Calculated properties

4H-SiC (P63mc), B–Mg complex (B_C–Mg_Si), Si at the h site, C at the k site, total moment 2 μB for q = +1 and 1 μB for q = 0, metastable geometry for q = +1
functional: HISS
remark: one charge is never the lowest (negative U); this method missed its lab check
transition level ε(+1/0) measured from the VBM: 0.44 eV
donor ionization energy (+1/0): 3.24 eV

InGaZnO4 (P2/m), N–Zn complex (N_O–Zn_Ga), cation-ordered structure, O site coordinated by 2 Ga + 2 Zn (mean distance 2.03 Å), total magnetic moment 1 μB for q = -1 and 0 μB for q = -2
functional: DFT (r2SCAN)
remark: the pair isn't bound at some charges; this method missed its lab check
transition level ε(-1/-2) measured from the VBM: 1.78 eV
transition level ε(-1/-2) measured down from the CBM: 0.01 eV

Zn4SeS3 (P-43m), Fe on the Zn site, ordered phase of the alloy
functional: r2SCAN with HSE06 band edges
remark: less sure for a partly filled d or f shell; the host's gap may be too narrow; this method missed its lab check
transition level ε(+1/0) measured from the VBM: 0.99 eV
donor ionization energy (+1/0): 2.05 eV
acceptor ionization energy (0/-1): 2.71 eV
transition level ε(0/-1) measured down from the CBM: 0.33 eV

baddeleyite-type HfO2, Si–W complex (Si_Hf–W_Hf), lowest-energy configuration for each charge state
functional: DD-r2SCAN
remark: its two charges lie on unlike sites or axes; not checked against measurements
transition level ε(+1/0) measured from the VBM: 4.21 eV
pressure dependence of the (+1/0) level above E_V, d(E_T − E_V)/dP: 16 meV/GPa
∂(E_CBM − ε(+1/0))/∂P: -8 meV/GPa

HfSiO4 (I41/amd), Au interstitial defect
functional: G0W0 from r2SCAN + r2SCAN relaxation energies
remark: a lower state may be missing; spin-orbit coupling matters here, and is left out; less sure for a partly filled d or f shell; the carriers may be the host's own; the host's gap may be too narrow; not converged with the cell's size; not checked against measurements
transition level ε(+2/+1) measured from the VBM: 1.85 eV
transition level ε(+1/-1) measured from the VBM: 4.79 eV

Ga3AlP4 (P-43m), Ge on the P site, ordered phase of the alloy
functional: G0W0 from r2SCAN + r2SCAN relaxation energies
remark: not converged with the cell's size; not checked against measurements
acceptor ionization energy (0/-1): 0.56 eV

AlN, Be–Mg complex (Be_Al–Mg_Al), lowest-energy configuration for each charge state
functional: DD-r2SCAN
remark: the pair may not be bound; its two charges lie on unlike sites or axes; not checked against measurements
transition level ε(-1/-2) measured from the VBM: 2.18 eV
pressure dependence of the (-1/-2) level above E_V, d(E_T − E_V)/dP: 3 meV/GPa
∂(E_CBM − ε(-1/-2))/∂P: 40 meV/GPa

an extra Ir atom in amorphous La2Hf2O7, mean over cells' lowest sites
functional: r2SCAN+rVV10 on r2SCAN geometries
remark: not checked against measurements; a learned potential made the glass
transition level ε(+3/+2) measured from the VBM: 1.26 eV
transition level ε(+2/+1) measured from the VBM: 1.55 eV
transition level ε(+1/-1) measured from the VBM: 2.35 eV

Ge4SeS3 (P-1), Ni interstitial defect, ordered phase of the alloy
functional: G0W0 from r2SCAN + r2SCAN+rVV10 relaxation energies
remark: a lower state may be missing; less sure for a partly filled d or f shell; not converged with the cell's size; not checked against measurements
transition level ε(+1/0) measured from the VBM: 0.61 eV

α-As2Se3, vanadium on the As site, 4e Wyckoff site, 3 Se neighbours, mean distance 2.42 Å
functional: hybrid DFT (HSE06)
remark: less sure for a partly filled d or f shell; this method missed its lab check
transition level ε(+1/0) measured from the VBM: 0.25 eV
donor ionization energy (+1/0): 1.78 eV
acceptor ionization energy (0/-1): 1.29 eV
transition level ε(0/-1) measured down from the CBM: 0.75 eV

α-quartz SiO2 (P3221), Zr on Si's site next to interstitial H, net spin 0 μB at charge +1 and 1 μB at charge 0
functional: DD-r2SCAN
remark: one charge is never the lowest (negative U)
transition level ε(+1/0) measured from the VBM: 7.22 eV
donor ionization energy (+1/0): 3.36 eV

1T-HfS2 (P-3m1), Pb on Hf's site
functional: G0W0 from r2SCAN + r2SCAN+rVV10 relaxation energies
remark: spin-orbit coupling matters here, and is left out; a lower state may be missing; a charge may not be stable; not converged with the cell's size; not checked against measurements
acceptor ionization energy (0/-1): 0.85 eV

Ge4Se3S (P-1), Bi on the S site, ordered phase of the alloy
functional: DD-RSH-CAM
remark: may be too deep; spin-orbit coupling matters here, and is left out; a less sure level; this method missed its lab check
transition level ε(+1/0) measured from the VBM: 0.23 eV
donor ionization energy (+1/0): 1.18 eV

orthorhombic Sb2Se3, Cu interstitial defect
functional: hybrid DFT (HSE06)
remark: a lower state may be missing; less sure for a partly filled d or f shell; this method missed its lab check
transition level ε(+1/-1) measured from the VBM: 1.20 eV
transition level ε(+1/-1) measured down from the CBM: 0.24 eV

alpha-Al2O3 (R-3c), C on the Al site, total spin moment of 0 μB in the -1 charge state and 1 μB in the -2 charge state, with a metastable structure in the -1 charge state
functional: DD-r2SCAN
remark: it has rearranged away from the named sites; one charge is never the lowest (negative U)
transition level ε(-1/-2) measured from the VBM: 6.69 eV
transition level ε(-1/-2) measured down from the CBM: 3.46 eV

2H-MoSe2, Be on the Mo site
functional: hybrid DFT (HSE06)
acceptor ionization energy (0/-1): 0.24 eV
transition level ε(0/-1) measured down from the CBM: 1.17 eV
transition level ε(-1/-2) measured from the VBM: 1.05 eV
transition level ε(-1/-2) measured down from the CBM: 0.37 eV

HfZrO4 (Cmmm), W on the Zr site
functional: r2SCAN with HSE06 band edges
remark: spin-orbit coupling matters here, and is left out; less sure for a partly filled d or f shell; a charge may not be stable; the carriers may be the host's own; the host's gap may be too narrow
transition level ε(-1/-3) measured from the VBM: 5.04 eV
transition level ε(-1/-3) measured down from the CBM: 0.26 eV

InAl3P4 (P-43m), Ru on the Al site, ordered phase of the alloy
functional: r2SCAN with HSE06 band edges
remark: less sure for a partly filled d or f shell; a charge may not be stable; the host's gap may be too narrow
transition level ε(-1/-2) measured from the VBM: 2.33 eV
transition level ε(-1/-2) measured down from the CBM: 0.07 eV

β-Si3N4, Mg–Ti complex (Mg_Si–Ti_Si), lowest-energy configuration for each charge state
functional: DD-r2SCAN
remark: not checked against measurements
transition level ε(-1/-2) measured from the VBM: 1.92 eV
pressure dependence of the (-1/-2) level above E_V, d(E_T − E_V)/dP: 1 meV/GPa
∂(E_CBM − ε(-1/-2))/∂P: 14 meV/GPa

normal spinel MgAl2O4, Pd on the Mg site
functional: hybrid DFT (HSE06)
remark: less sure for a partly filled d or f shell; a charge may not be stable; the carriers may be the host's own; the host's gap may be too narrow
transition level ε(+2/+1) measured from the VBM: 0.26 eV
transition level ε(+2/+1) measured down from the CBM: 6.92 eV

wurtzite BeO (P63mc), missing Be atom, N↑ − N↓ equivalent to 3 μB at q = +1 and 2 μB at q = 0
functional: HISS
remark: this method missed its lab check
transition level ε(+1/0) measured from the VBM: 1.65 eV
donor ionization energy (+1/0): 9.19 eV

GaAl3P4 (P-43m), Mn interstitial defect, ordered phase of the alloy
functional: r2SCAN with HSE06 band edges
remark: a lower state may be missing; less sure for a partly filled d or f shell
transition level ε(+2/+1) measured from the VBM: 1.34 eV
transition level ε(+2/+1) measured down from the CBM: 0.97 eV
transition level ε(+1/0) measured from the VBM: 1.89 eV
donor ionization energy (+1/0): 0.42 eV

Ge, C–S complex (C_Ge–S_Ge), lowest-energy configuration for each charge state
functional: DFT (r2SCAN)
transition level ε(+1/0) measured from the VBM: 0.06 eV
pressure dependence of the (+1/0) level above E_V, d(E_T − E_V)/dP: -3 meV/GPa
∂(E_CBM − ε(+1/0))/∂P: 49 meV/GPa

orthorhombic SrBi2Ta2O9 (Cmc21), C on the Sr site
functional: r2SCAN with HSE06 band edges
remark: the host's gap is unsure
transition level ε(+2/0) measured from the VBM: 3.27 eV
transition level ε(+2/0) measured down from the CBM: 0.50 eV

ScAl7N8 (Cm), Cl interstitial defect, ordered phase of the alloy
functional: hybrid DFT (HSE06)
remark: a lower state may be missing; not converged with the cell's size; the host's gap may be too narrow; this method missed its lab check
transition level ε(+1/-1) measured from the VBM: 3.10 eV
transition level ε(+1/-1) measured down from the CBM: 2.25 eV

rutile (TiO2), Os on the Ti site, N↑ − N↓ equivalent to 2 μB at q = +2 and 3 μB at q = +1
functional: DFT (r2SCAN)
remark: depends on the cell's size; this method missed its lab check
transition level ε(+2/+1) measured from the VBM: 0.84 eV
transition level ε(+2/+1) measured down from the CBM: 1.38 eV

MgO, Ge on the Mg site, N↑ − N↓ equivalent to 1 μB at q = +1 and 0 μB at q = 0
functional: DD-r2SCAN
remark: one charge is never the lowest (negative U)
transition level ε(+1/0) measured from the VBM: 4.92 eV
donor ionization energy (+1/0): 3.71 eV

BiSbTe3 (P2/m), Ba on Sb's site, an ordered alloy
functional: DD-RSH-CAM + a hydrogenic model with r2SCAN's band mass
remark: an unsure finite-size correction; spin-orbit coupling matters here, and is left out; this method missed its lab check
acceptor ionization energy (0/-1): 0.00 eV
transition level ε(0/-1) measured down from the CBM: 0.47 eV

ferroelectric LiTaO3, Pb on the Ta site
functional: r2SCAN with HSE06 band edges
remark: spin-orbit coupling matters here, and is left out; a charge may not be stable; the host's gap is unsure; the carriers probably lie mostly on the host's atoms; this method missed its lab check
transition level ε(+3/-1) measured from the VBM: 1.12 eV
transition level ε(+3/-1) measured down from the CBM: 4.31 eV

cubic CaF2, missing Ca atom, N↑ − N↓ equivalent to 1 μB at q = -1 and 0 μB at q = -2
functional: HISS
remark: this method missed its lab check
transition level ε(-1/-2) measured from the VBM: 2.39 eV
transition level ε(-1/-2) measured down from the CBM: 8.21 eV

Si2CN4 (Aea2), P interstitial defect
functional: G0W0 from r2SCAN + r2SCAN relaxation energies
remark: a lower state may be missing; an unsure finite-size correction; the carriers may be the host's own; a charge may not be stable; the host's gap may be too narrow; not converged with the cell's size; not checked against measurements
transition level ε(-2/-3) measured from the VBM: 5.54 eV

GaP, Ag on the Ga site, N↑ − N↓ equivalent to 2 μB at q = 0 and 1 μB at q = -1
functional: HISS
remark: the spin is unsure; this method missed its lab check
acceptor ionization energy (0/-1): 0.57 eV
transition level ε(0/-1) measured down from the CBM: 1.97 eV